amorphous HfO₂ initially with 6.7 OH per nm², after 5.0 per nm² of the OH were replaced with F, recoil ejection of HfF from the surface, kick along the outward normal to the group HfF as a whole, which has 3 Hf-O and 2 Hf-F bonds to the surface and whose Hf lies 1.91 Å below the highest atom, 1.19 nm² cell at 0 K | r²SCAN molecular dynamics (remark: not checked against measurements; a learned potential made the glass; the threshold for a recoil of one of its atoms alone could be quite different) | threshold recoil energy (at which the Hf leaves as HfF2O(OH)) 16.6 eV
a-InGaZnO₄ with OH (reconstructed), OH → Cl at 3.4 nm⁻², recoil ejection of InCl from the surface, kick along the outward normal to the group InCl as a whole, which has 4 In-O bonds to the surface and whose In lies 1.89 Å below the highest atom, 1.16 nm² cell at 0 K | r²SCAN molecular dynamics (remark: not checked against measurements; may be off, as the trajectory didn't conserve energy well; it passes close to another atom; a learned potential made the glass; the threshold for a recoil of one of its atoms alone could be quite different) | threshold recoil energy (at which the In leaves as InCl(OH)) 13.7 eV
(111)-oriented copper with 9.1 × 10¹⁴ oxygen atoms/cm² added to its bare surface, recoil ejection of CuO from the surface, kick along the outward normal to the group CuO as a whole with ligands that it shared with its neighbours, which has 6 Cu-Cu, 1 Cu-O and 2 O-Cu bonds to the surface and whose Cu lies 0.75 Å below the highest atom, 0.66 nm² cell at 0 K | r²SCAN molecular dynamics (remark: this method missed its lab check on differences between elements' cohesive energies; may be off, as the trajectory didn't conserve energy well; the threshold for a recoil of one of its atoms alone could be quite different) | threshold recoil energy 10.6 eV | ratio of the threshold recoil energy to the frozen-atom removal energy 1.38
oxygen-modified germanium (100) (starting surface: clean, p(2×2) asymmetric dimers, amount added: 3.1 atoms/nm²), recoil ejection of O from the surface, kick along the outward normal to the O atom, which has 2 O-Ge bonds to the surface and lies 0.13 Å below the highest atom, 1.28 nm² cell at 0 K | r²SCAN molecular dynamics (remark: this method missed its lab check on differences between elements' cohesive energies) | threshold recoil energy 7.76 eV | ratio of the threshold recoil energy to the frozen-atom removal energy 1.13